Computed values

Calculations on Ir(MeCp)(chd) adsorbed on Ir(211) precovered with 7.7 O per nm² (1.82 nm² cell, chd: 1,3-cyclohexadiene) with r2SCAN+rVV10//rev-vdW-DF2 (remark: the same calculation in rev-vdW-DF2 missed its lab check on clean surfaces; an adsorbate's ring lies on the surface, and has nearly left its metal; an adsorbed state may be short-lived) yield an adsorption energy, with more negative values meaning stronger binding of -3.01 eV.

Calculations on CH3CH2OH adsorbed on Mo(110) precovered with 1.1 PhMe per nm² (1.75 nm² cell) with r2SCAN+rVV10//rev-vdW-DF2 (remark: the same calculation in rev-vdW-DF2 missed its lab check on clean surfaces) yield an adsorption energy, with more negative values meaning stronger binding of -0.94 eV.

Calculations on RuCp2 adsorbed on GaAs(110), with one OH on each top Ga and one H on each top As (coverage 0.74 per nm², intact) with RPBE-D3//r2SCAN+rVV10 (remark: not checked against measurements; the surface is metastable, as it has a lower form) yield an Ead (negative values indicate attraction to the surface) of -0.64 eV.

Calculations on Co(iPr-amd)2 adsorbed on Co/Si-terminated CoSi(100) precovered with 3.8 I per nm² (1.56 nm² cell, iPr-amd: N,N'-diisopropylacetamidinate) with optB88-vdW//rev-vdW-DF2 (remark: the same calculation in rev-vdW-DF2 missed its lab check on clean surfaces; the search may have missed a lower arrangement of the layer) yield an adsorption energy, with more negative values meaning stronger binding of -2.40 eV.

Calculations on SiH(NMe2)3 adsorbed on bare wurtzite ZnO(10-10) (non-dissociative adsorption, θ = 0.75 nm⁻²) with ωB97M-V//r2SCAN+rVV10 (remark: not checked against measurements; partly dissociated, with a bond stretched by over 18%; at best metastable, as a reacted form is lower in r2SCAN+rVV10) yield an Ead (negative values indicate attraction to the surface) of -2.53 eV.

With optB88-vdW//rev-vdW-DF2, we obtain for the Ni(CH₂CHCH₂)₂ adsorbate on the NiAl(110) slab with mixed Al–Ni termination and a pre-existing adlayer of 5.3 C₂H₅ units per nm² (simulation cell of 0.94 nm² in the surface plane) (remark: the same calculation in rev-vdW-DF2 missed its lab check on clean surfaces; the layer has a lower arrangement that the search missed) an adsorption energy, with more negative values meaning stronger binding of -0.56 eV.

Calculations on SiH₃N(CH₃)₂ adsorbed on Si-terminated PtSi(011) (axes b < a < c) precovered with 5.1 F per nm² (simulation cell of 1.58 nm² in the surface plane) with r2SCAN+rVV10//rev-vdW-DF2 (remark: the same calculation in rev-vdW-DF2 missed its lab check on clean surfaces) yield an adsorption energy, with more negative values meaning stronger binding of -0.79 eV and an adsorption energy difference from the bare surface (positive if weaker) of 0.84 eV.

With r2SCAN+rVV10, we obtain for GaMe3 adsorbed on hydroxylated MgO(111), with 13.1 bridging OH per nm² (non-dissociative adsorption, θ = 1.09 nm⁻²) (remark: not checked against measurements) an Ead (negative values indicate attraction to the surface) of -1.09 eV.

Calculations on TaF₅(ads) on Al₃Ta(110) (Al-term., 2.9 C₂H₅/nm² preadsorbed) (simulation cell of 1.4 nm² in the surface plane) with RPBE//rev-vdW-DF2 (remark: the same calculation in rev-vdW-DF2 missed its lab check on clean surfaces) yield an adsorption energy, with more negative values meaning stronger binding of -0.65 eV and an adsorption energy difference from the bare surface (positive if weaker) of 0.23 eV.

Calculations on N₂O on fluorinated bixbyite Y₂O₃(111) (3.1 bridging F/nm²) (non-dissociative adsorption, θ = 0.52 nm⁻²) with HSE06-D3//r2SCAN+rVV10 (remark: not checked against measurements) yield an Ead (negative values indicate attraction to the surface) of -0.48 eV.

With RPBE//rev-vdW-DF2, we obtain for H₂ adsorbed on I-precovered (5.6 nm⁻²) Al-terminated RuAl(100) (simulation cell of 1.07 nm² in the surface plane) (remark: the same calculation in rev-vdW-DF2 missed its lab check on clean surfaces; a stray imaginary mode, so a lower structure may lie near) an adsorption energy, with more negative values meaning stronger binding of 0.03 eV and an adsorption energy difference from the bare surface (positive if weaker) of 0.02 eV.

Calculations on adsorbed O₂ on fluorinated monoclinic-phase ZrO₂(001) with a bridging F density of 7.5 nm⁻² (non-dissociative adsorption, θ = 0.93 nm⁻²) with RPBE-D3//r2SCAN+rVV10 (remark: not checked against measurements) yield an Ead (negative values indicate attraction to the surface) of -0.08 eV.